Calculated properties

compound, case, method, average Mn–O bond length [Å], min. intermol. Sb-H dist. [Å], min. intermol. O-H dist. [Å], nearest H–H distance between neighbouring molecules [Å]
Mn₂(C₈H₂₀O₄Sb)₄ crystal, "molecular solid, P-1, 1 f.u. per primitive cell", rev-vdW-DF2, 2.184, 3.18, 2.28, 2.18